With r2SCAN+D3(BJ), we obtain for C₂As₂F₁₂N₂Te₄ (P2₁/c) (at 1 GPa) a computed band gap of 1.65 eV. Calculations on the cadmium tin magnesium telluride CdSnMg₂Te₄ (I4̄) with PBEsol yield a lowest optical phonon at the zone centre (negative if imaginary) of 28.38 cm⁻¹, an onset of strong absorption (10 per μm) of 1.599 eV, a reflectance at 589 nm of 27.03 %, a refractive index at 589 nm of 3.019, an extinction coefficient at 589 nm of 0.630 and a refractive index at 193 nm of 1.195. Calculations on intermetallic TaMo₃ (Immm) (-1% uniaxial strain along [001]) with r2SCAN yield a density of states within about 0.2 eV of the Fermi level of 0.434 states/eV per atom, a mean Fermi velocity of 7.764 10⁵ m/s, an energy relative to the unstrained cell of 1.487 meV/atom and a uniaxial stress, positive in tension of -2.871 GPa. Calculations on intermetallic VAu₇ (I4/mmm) (on the lattice of VPd7) with PBEsol+DMFT yield a computed band gap of 0.00 eV.